First-principles data

r²SCAN+rVV10 predicts that a-Hf-Al-Si-O (cation ratio Hf:Al:Si = 51:34:15) (remark: a learned potential made the glass) has a mean Born charge (Al) of 2.96 e, a mean Born charge (Hf) of 4.77 e, a mean Born charge (O) of -2.16 e and a mean Born charge (Si) of 3.41 e. r²SCAN with HSE06's shift predicts that a-La-Hf-O (cation ratio La:Hf = 54:46) (remark: a learned potential made the glass) has a calculated Tauc gap of 5.377 eV and a refractive index at 633 nm of 2.036. r²SCAN+rVV10 predicts that a-Se-S-Ge (16 at.% S and 9 at.% Ge, balance Se) (remark: a learned potential made the glass; this method failed its lab check; its conductivities tend to be low) has a Allen-Feldman thermal conductivity at 300 K of 0.129 W/(m K) and a thermal diffusivity at 300 K of 0.100 mm²/s. r²SCAN+rVV10 predicts that amorphous Ta42Hf30Sr15Zr13 oxide (remark: a learned potential made the glass) has a density of 7.479 g/cm³, a Young's modulus of 105.551 GPa, a mean coordination of the cations of 6.240, a mean bond length of 2.146 Å and a formation energy of -3.385 eV/atom.